{"formula": "amorphous Ge19S63Se18", "xc": "r2SCAN with HSE06's shift", "remark": "a learned potential made the glass", "refractive index at 1550 nm": 2.180}
{"formula": "amorphous Ge25Se47S14Te14", "xc": "r2SCAN with HSE06's shift", "remark": "a learned potential made the glass", "refractive index at 1550 nm": 2.537}
{"formula": "GeSbTeSe glass (atomic ratio Ge:Sb:Te:Se = 32:15:25:28)", "xc": "r2SCAN with HSE06's shift", "remark": "a learned potential made the glass", "refractive index at 1550 nm": 4.344}
{"formula": "amorphous Ge22Si20Te51Se7", "xc": "r2SCAN with HSE06's shift", "remark": "a learned potential made the glass", "refractive index at 1550 nm": 3.287}
{"formula": "GeSbPTe glass (atomic ratio Ge:Sb:P:Te = 23:28:14:35)", "xc": "r2SCAN with HSE06's shift", "remark": "a learned potential made the glass", "refractive index at 1550 nm": 5.197}
{"formula": "GeSbSe glass (atomic ratio Ge:Sb:Se = 12:12:76)", "xc": "r2SCAN with HSE06's shift", "remark": "a learned potential made the glass", "refractive index at 1550 nm": 2.790}
{"formula": "GaGeSiTe glass (atomic ratio Ga:Ge:Si:Te = 30:7:13:50)", "xc": "r2SCAN with HSE06's shift", "remark": "a learned potential made the glass", "refractive index at 1550 nm": 3.526}
{"formula": "SiSe glass (atomic ratio Si:Se = 36:64)", "xc": "r2SCAN with HSE06's shift", "remark": "a learned potential made the glass", "refractive index at 1550 nm": 2.095}
{"formula": "GaGeTeSe glass (atomic ratio Ga:Ge:Te:Se = 20:9:31:40)", "xc": "r2SCAN with HSE06's shift", "remark": "a learned potential made the glass", "refractive index at 1550 nm": 3.198}
{"formula": "GeTeSe glass (atomic ratio Ge:Te:Se = 5:36:59)", "xc": "r2SCAN with HSE06's shift", "remark": "a learned potential made the glass", "refractive index at 1550 nm": 3.677}
{"formula": "amorphous As49Te51", "xc": "r2SCAN with HSE06's shift", "remark": "a learned potential made the glass", "refractive index at 1550 nm": 4.421}
{"formula": "GeAsS glass (atomic ratio Ge:As:S = 34:23:43)", "xc": "r2SCAN with HSE06's shift", "remark": "a learned potential made the glass", "refractive index at 1550 nm": 3.001}